{"compound": "amorphous InGaZnO4 with a low mass density of 4.75 g cm⁻³", "system": "In atom (bonded to 5 O; 3.66 Å from the defect) at an O vacancy holding one H (charge -1; as H on metal; the missing O was bonded to 2 In and 1 Zn; nearest metals Zn at 1.8 Å, In at 2.3 Å, In at 2.3 Å, Ga at 3.2 Å and Ga at 3.7 Å)", "method": "LAK on r²SCAN geometries", "remark": "such values missed their lab check, which had only other elements; a learned potential made the glass; metals trap two of the electrons, and in HSE06 such forms are almost never as stable as charge +1", "quadrupole coupling constant C_Q of ¹¹⁵In [MHz]": -159}
{"compound": "amorphous In-Ga-Zn oxide (In:Ga:Zn = 2:2:1)", "system": "In atom (bonded to 6 O; to 5 O without the defect; 2.81 Å from the defect) at interstitial H (charge -1; as a hydroxyl; nearest metals In at 2.6 Å, In at 2.6 Å, In at 2.7 Å, Ga at 2.8 Å and In at 2.8 Å)", "method": "LAK on r²SCAN geometries", "remark": "such values missed their lab check, which had only other elements; a learned potential made the glass; it may ionize in a larger cell; metals trap two of the electrons, and in HSE06 such forms are almost never as stable as charge +1; the sign means little, as η is near 1", "quadrupole coupling constant C_Q of ¹¹⁵In [MHz]": 228}
{"compound": "amorphous 4:1:1 indium-gallium-zinc oxide", "system": "In atom (bonded to 5 O; 3.27 Å from the defect) at interstitial H (charge +1; as a hydroxyl; nearest metals Zn at 2.5 Å, In at 2.6 Å, Ga at 2.6 Å, In at 2.7 Å and In at 3.0 Å)", "method": "LAK on r²SCAN geometries", "remark": "such values missed their lab check, which had only other elements; a learned potential made the glass", "quadrupole coupling constant C_Q of ¹¹⁵In [MHz]": 308}
{"compound": "a-InGaO (In:Ga = 1:1)", "system": "In atom (bonded to 6 O; 2.72 Å from the defect) at interstitial H (charge +1; as a hydroxyl; nearest metals Ga at 2.5 Å, Ga at 2.6 Å, In at 2.7 Å, In at 3.0 Å and In at 3.0 Å)", "method": "HSE06 on r²SCAN geometries", "remark": "such values missed their lab check, which had only other elements; a learned potential made the glass", "quadrupole coupling constant C_Q of ¹¹⁵In [MHz]": -109}
{"compound": "amorphous 5:1:3 indium-gallium-zinc oxide", "system": "In atom (bonded to 6 O; to 5 O without the defect; 2.63 Å from the defect) at interstitial H (charge -1; as a hydroxyl; nearest metals Zn at 2.4 Å, In at 2.6 Å, In at 2.7 Å, In at 2.7 Å and In at 2.8 Å)", "method": "HSE06 on r²SCAN geometries", "remark": "such values missed their lab check, which had only other elements; a learned potential made the glass; it may ionize in a larger cell; metals trap two of the electrons, and in HSE06 such forms are almost never as stable as charge +1", "quadrupole coupling constant C_Q of ¹¹⁵In [MHz]": 128}
{"compound": "amorphous In-Ga-Zn oxide (In:Ga:Zn = 1:1:2)", "system": "In atom (with a share of the trapped electrons; neighbours O at 2.05, 2.12, 2.22 and 2.36 Å; nearest metal In at 2.74 Å; 2.78 Å from the defect) at interstitial H (charge -1; as a hydroxyl; nearest metals Ga at 2.4 Å, In at 2.7 Å, In at 2.8 Å, Zn at 3.0 Å and In at 3.0 Å)", "method": "HSE06 on r²SCAN geometries", "remark": "such values missed their lab check, which had only other elements; a learned potential made the glass; it may ionize in a larger cell; metals trap two of the electrons, and in HSE06 such forms are almost never as stable as charge +1; includes a lasting rearrangement of the glass", "quadrupole coupling constant C_Q of ¹¹⁵In [MHz]": -375, "η_Q": 0.57}
{"compound": "amorphous In-Ga-Zn oxide (In:Ga:Zn = 2:3:1)", "system": "In atom (bonded to 6 O; 3.37 Å from the defect) at interstitial H (charge -1; as a hydroxyl; nearest metals Ga at 2.5 Å, Ga at 2.7 Å, In at 2.8 Å, In at 3.0 Å and Ga at 3.2 Å)", "method": "LAK on r²SCAN geometries", "remark": "such values missed their lab check, which had only other elements; a learned potential made the glass; it may ionize in a larger cell; metals trap two of the electrons, and in HSE06 such forms are almost never as stable as charge +1", "quadrupole coupling constant C_Q of ¹¹⁵In [MHz]": -227}
{"compound": "amorphous In-Ga-Zn oxide (In:Ga:Zn = 5:1:6)", "system": "In atom (bonded to 4 O; 2.84 Å from the defect) at interstitial H (charge +1; as a hydroxyl; nearest metals Zn at 2.5 Å, Zn at 2.6 Å, In at 2.6 Å, In at 2.6 Å and In at 2.8 Å)", "method": "r²SCAN", "remark": "such values missed their lab check, which had only other elements; a learned potential made the glass; the sign means little, as η is near 1", "quadrupole coupling constant C_Q of ¹¹⁵In [MHz]": 186, "η_Q": 0.98}
{"compound": "amorphous 3:1:2 indium-gallium-zinc oxide", "system": "In atom (bonded to 6 O; 3.40 Å from the defect) at an O vacancy (charge 0; the missing O was bonded to 2 In and 1 Ga; nearest metals In at 1.5 Å, In at 1.6 Å, Ga at 2.9 Å, Ga at 3.1 Å and In at 3.4 Å)", "method": "LAK on r²SCAN geometries", "remark": "such values missed their lab check, which had only other elements; a learned potential made the glass; it may ionize in a larger cell; includes a lasting rearrangement of the glass", "quadrupole coupling constant C_Q of ¹¹⁵In [MHz]": 225}
{"compound": "a-InGaO (In:Ga = 3:1)", "system": "In atom (bonded to 5 O and 1 H; to 5 O without the defect; 2.01 Å from the defect) at an O vacancy holding one H (charge -1; as H on metal; the missing O was bonded to 3 In and 1 Ga; nearest metals In at 2.0 Å, Ga at 2.1 Å, In at 2.5 Å, In at 3.3 Å and In at 3.6 Å)", "method": "r²SCAN", "remark": "such values missed their lab check, which had only other elements; a learned potential made the glass; it may ionize in a larger cell; metals trap two of the electrons, and in HSE06 such forms are almost never as stable as charge +1; includes a lasting rearrangement of the glass", "quadrupole coupling constant C_Q of ¹¹⁵In [MHz]": -209, "η_Q": 0.67}
{"compound": "amorphous In2O3", "system": "In atom (bonded to 5 O at 2.08 to 2.21 Å) (the highest in coupling of 3 such), defect-free, quenched sample 1", "method": "r²SCAN with semicore states", "remark": "such values missed their lab check, which had only other elements; a learned potential made the glass", "quadrupole coupling constant C_Q of ¹¹⁵In [MHz]": 193}
{"compound": "amorphous In-Zn oxide (In:Zn = 1:2)", "system": "In atom (neighbours O at 2.03, 2.08, 2.13 and 2.14 Å; nearest metal Zn at 2.94 Å; 2.15 Å from the defect) at an O vacancy (charge +2; the missing O was bonded to 4 In; nearest metals In at 2.1 Å, In at 2.2 Å, In at 2.4 Å, In at 2.8 Å and Zn at 3.0 Å)", "method": "HSE06 on r²SCAN geometries", "remark": "such values missed their lab check, which had only other elements; a learned potential made the glass; includes a lasting rearrangement of the glass; the sign means little, as η is near 1", "quadrupole coupling constant C_Q of ¹¹⁵In [MHz]": -206, "η_Q": 0.86}
{"compound": "amorphous 1:3:2 indium-gallium-zinc oxide", "system": "In atom (bonded to 5 O; 3.26 Å from the defect) at interstitial H (charge -1; as H on metal; nearest metals In at 1.7 Å, Zn at 1.9 Å, Ga at 2.3 Å, Ga at 2.9 Å and In at 3.3 Å)", "method": "LAK on r²SCAN geometries", "remark": "such values missed their lab check, which had only other elements; a learned potential made the glass; usually not the lowest form at this charge", "quadrupole coupling constant C_Q of ¹¹⁵In [MHz]": 151}
{"compound": "amorphous 4:2:3 indium-gallium-zinc oxide", "system": "In atom (bonded to 6 O; 2.44 Å from the defect) at interstitial H (charge -1; as a hydroxyl; nearest metals In at 2.4 Å, In at 2.5 Å, Ga at 2.9 Å, Ga at 2.9 Å and In at 3.1 Å)", "method": "r²SCAN", "remark": "such values missed their lab check, which had only other elements; a learned potential made the glass; it may ionize in a larger cell; metals trap two of the electrons, and in HSE06 such forms are almost never as stable as charge +1; includes a lasting rearrangement of the glass", "quadrupole coupling constant C_Q of ¹¹⁵In [MHz]": 262, "η_Q": 0.30}
{"compound": "amorphous In-Ga-Zn oxide (In:Ga:Zn = 1:2:1)", "system": "In atom (bonded to 5 O and 1 H; to 5 O without the defect; 1.97 Å from the defect) at an O vacancy holding one H (charge -1; as H on metal; the missing O was bonded to 1 In, 2 Ga and 1 Zn; nearest metals Zn at 1.8 Å, In at 2.2 Å, Ga at 2.4 Å, Ga at 3.1 Å and Zn at 3.4 Å)", "method": "LAK on r²SCAN geometries", "remark": "such values missed their lab check, which had only other elements; a learned potential made the glass; it may ionize in a larger cell; metals trap two of the electrons, and in HSE06 such forms are almost never as stable as charge +1", "quadrupole coupling constant C_Q of ¹¹⁵In [MHz]": 204}
{"compound": "a-InGaO (In:Ga = 1:5)", "system": "In atom (bonded to 5 O; 2.63 Å from the defect) at interstitial H (charge -1; as a hydroxyl; nearest metals Ga at 2.4 Å, Ga at 2.4 Å, In at 2.5 Å, In at 2.6 Å and Ga at 3.0 Å)", "method": "r²SCAN", "remark": "such values missed their lab check, which had only other elements; a learned potential made the glass; metals trap two of the electrons, and in HSE06 such forms are almost never as stable as charge +1; the sign means little, as η is near 1", "quadrupole coupling constant C_Q of ¹¹⁵In [MHz]": -278, "η_Q": 0.99}
{"compound": "a-InZnO (In:Zn = 1:3)", "system": "In atom (with a share of the trapped electrons; neighbours O at 2.16, 2.19, 2.22 and 2.28 Å; nearest metal Zn at 2.77 Å; 1.89 Å from the defect) at an O vacancy (charge 0; the missing O was bonded to 2 In and 2 Zn; nearest metals Zn at 1.5 Å, In at 1.9 Å, In at 2.4 Å, Zn at 2.6 Å and Zn at 3.0 Å)", "method": "r²SCAN", "remark": "such values missed their lab check, which had only other elements; a learned potential made the glass; it may ionize in a larger cell; includes a lasting rearrangement of the glass", "quadrupole coupling constant C_Q of ¹¹⁵In [MHz]": 291, "η_Q": 0.57}
{"compound": "amorphous In-Zn oxide (In:Zn = 2:1)", "system": "In atom (bonded to 4 O at 2.01 to 2.09 Å), defect-free, quenched sample 2", "method": "r²SCAN with semicore states", "remark": "such values missed their lab check, which had only other elements; a learned potential made the glass", "quadrupole coupling constant C_Q of ¹¹⁵In [MHz]": -230}
{"compound": "amorphous In-Ga-Zn oxide (In:Ga:Zn = 2:1:1)", "system": "In atom (bonded to 4 O; to 5 O without the defect; 2.65 Å from the defect) at an O vacancy holding two H (charge 0; as two H on metals; the missing O was bonded to 4 In; nearest metals In at 1.9 Å, In at 2.4 Å, In at 2.6 Å, In at 3.5 Å and In at 3.6 Å)", "method": "HSE06 on r²SCAN geometries", "remark": "such values missed their lab check, which had only other elements; a learned potential made the glass; includes a lasting rearrangement of the glass", "quadrupole coupling constant C_Q of ¹¹⁵In [MHz]": -240}
{"compound": "a-InZnO (In:Zn = 1:1)", "system": "In atom (bonded to 5 O at 2.03 to 2.21 Å), pristine, quenched model 2", "method": "r²SCAN", "remark": "such values missed their lab check, which had only other elements; a learned potential made the glass; the sign means little, as η is near 1", "quadrupole coupling constant C_Q of ¹¹⁵In [MHz]": 199, "η_Q": 0.98}
{"compound": "amorphous 2:1:3 indium-gallium-zinc oxide", "system": "In atom (bonded to 4 O and 1 H; to 5 O without the defect; 1.79 Å from the defect) at an O vacancy holding one H (charge -1; as H on metal; the missing O was bonded to 2 In and 2 Zn; nearest metals Zn at 1.9 Å, In at 1.9 Å, Zn at 2.3 Å, In at 2.6 Å and Zn at 3.7 Å)", "method": "LAK on r²SCAN geometries", "remark": "such values missed their lab check, which had only other elements; a learned potential made the glass; it may ionize in a larger cell; metals trap two of the electrons, and in HSE06 such forms are almost never as stable as charge +1", "quadrupole coupling constant C_Q of ¹¹⁵In [MHz]": -251}
{"compound": "amorphous 2:1:2 indium-gallium-zinc oxide", "system": "In atom (bonded to 6 O at 2.08 to 2.25 Å), pristine, quenched model 2", "method": "r²SCAN", "remark": "such values missed their lab check, which had only other elements; a learned potential made the glass; the sign means little, as η is near 1", "quadrupole coupling constant C_Q of ¹¹⁵In [MHz]": 177, "η_Q": 0.92}
{"compound": "amorphous 10:1:1 indium-gallium-zinc oxide", "system": "In atom (bonded to 7 O; to 6 O without the defect; 3.21 Å from the defect) at interstitial H (charge -1; as a hydroxyl; nearest metals In at 2.4 Å, In at 2.5 Å, In at 2.5 Å, In at 2.6 Å and In at 3.1 Å)", "method": "r²SCAN", "remark": "such values missed their lab check, which had only other elements; a learned potential made the glass; it may ionize in a larger cell; metals trap two of the electrons, and in HSE06 such forms are almost never as stable as charge +1; includes a lasting rearrangement of the glass", "quadrupole coupling constant C_Q of ¹¹⁵In [MHz]": 248, "η_Q": 0.83}